Crystal	Symmetry	System	Method	Result
Ta3Ir5	Amm2, no. 38	-	r²SCAN	lowest optical phonon at the zone centre (negative if imaginary) 81.27 cm⁻¹
SrCaZn	P4/nmm, no. 129	-	PBEsol	lowest optical phonon at the zone centre (negative if imaginary) 63.95 cm⁻¹
Al4NPAs2	P-4m2	-	PET-OMAD-S (machine-learned potential)	lowest optical phonon at the zone centre (negative if imaginary) 82.86 cm⁻¹; mean lattice thermal conductivity at 300 K 17.17 W/(m K); lattice thermal conductivity across the c axis at 300 K 19.35 W/(m K); lattice thermal conductivity along the c axis at 300 K 12.82 W/(m K); mean lattice thermal conductivity at 300 K with a single isotope of each element 17.18 W/(m K)
Al3B2As5	Imm2	-	PET-OMat-S+D3(BJ) (machine-learned potential)	lowest optical phonon at the zone centre (negative if imaginary) 75.39 cm⁻¹
Ca2RhSi	Amm2, no. 38	-	PET-OMAD-S (machine-learned potential)	lowest optical phonon at the zone centre (negative if imaginary) 111.9 cm⁻¹
VMo4	R-3m, no. 166	-	PBEsol	lowest optical phonon at the zone centre (negative if imaginary) 211.8 cm⁻¹; resistivity from phonons at 300 K (in the basal plane) 5.208 μΩ cm; resistivity from phonons at 300 K (along c) 5.311 μΩ cm; electron-phonon coupling constant λ 0.277; electrons' mean free path at 300 K 15.40 nm
ZrTi2Se6	R-3, no. 148	-	r2SCAN+D3(BJ)	lowest optical phonon at the zone centre (negative if imaginary) 73.41 cm⁻¹
CaMg3Se4	Cm, no. 8	-	PBEsol	lowest optical phonon at the zone centre (negative if imaginary) 39.79 cm⁻¹; mean electronic relative permittivity 4.642; long-wavelength refractive index (mean over directions) 2.155
ordered AlP0.5As0.5	Pmc2_1, no. 26	-	PBEsol	lowest optical phonon at the zone centre (negative if imaginary) 70.12 cm⁻¹; mean lattice thermal conductivity at 300 K 37.29 W/(m K); mean lattice thermal conductivity at 300 K with a single isotope of each element 37.29 W/(m K)
CGe3Si6	Imm2, no. 44	-	GFN1-xTB (tight binding)	lowest optical phonon at the zone centre (negative if imaginary) 64.99 cm⁻¹
CaZn2WO6	R3	-	PBEsol	lowest optical phonon at the zone centre (negative if imaginary) 79.04 cm⁻¹; mean electronic relative permittivity 4.976; long-wavelength refractive index (mean over directions) 2.231; birefringence (extraordinary less ordinary index) -0.044
ordered In0.75Ga0.25P0.5Sb0.5	Cm, no. 8	at p = 2 GPa	r²SCAN	lowest optical phonon at the zone centre (negative if imaginary) 32.01 cm⁻¹
Fe5Ir	Cmmm	-	PBEsol	lowest optical phonon at the zone centre (negative if imaginary) 144.3 cm⁻¹
antiperovskite La3AlC	-	-	r²SCAN	lowest optical phonon at the zone centre (negative if imaginary) -257.1 cm⁻¹
Hg3Zn3Se4Te2	Cm, no. 8	at p = 1.5 GPa	r²SCAN	lowest optical phonon at the zone centre (negative if imaginary) 14.23 cm⁻¹
SrNiSeO6	P312, no. 149	in the SrNiTeO6 lattice	LDA	lowest optical phonon at the zone centre (negative if imaginary) 116.1 cm⁻¹
CsRbHOCl	P1, no. 1	+1.5% (001) biaxial strain	MACE-MPA-0 (machine-learned potential)	lowest optical phonon at the zone centre (negative if imaginary) 34.88 cm⁻¹
NbP2	C2/m, no. 12	+0.5% (001) biaxial strain	r²SCAN	lowest optical phonon at the zone centre (negative if imaginary) 171.8 cm⁻¹
CdCN2	R-3m, no. 166	under uniaxial strain of +0.75% in the [11-20] direction	PBEsol	lowest optical phonon at the zone centre (negative if imaginary) 186.0 cm⁻¹; mean electronic relative permittivity 4.614; long-wavelength refractive index (mean over directions) 2.148
HfTiWPd	P4mm, no. 99	-	PBEsol	lowest optical phonon at the zone centre (negative if imaginary) 115.7 cm⁻¹; resistivity from phonons at 300 K (in the basal plane) 15.91 μΩ cm; resistivity from phonons at 300 K (along c) 25.02 μΩ cm; electron-phonon coupling constant λ 0.369; electrons' mean free path at 300 K 7.048 nm
ordered Ge0.5SiSn0.5PbC2	P1, no. 1	ε = +1% along [001], all other strain components zero	PET-MAD-S 1.6 (machine-learned potential)	lowest optical phonon at the zone centre (negative if imaginary) 84.80 cm⁻¹
ordered Sr0.25Ca0.75Ge	Cm, no. 8	under uniaxial strain of -1% in the [100] direction	PET-OMAD-S (machine-learned potential)	lowest optical phonon at the zone centre (negative if imaginary) 82.77 cm⁻¹
Bi2TlO4F	C2/m	-	PBEsol	lowest optical phonon at the zone centre (negative if imaginary) 51.18 cm⁻¹; mean electronic relative permittivity 6.701; long-wavelength refractive index (mean over directions) 2.589
BaZnAgSnGe	Imm2, no. 44	-	PET-OMAD-S (machine-learned potential)	lowest optical phonon at the zone centre (negative if imaginary) -27.66 cm⁻¹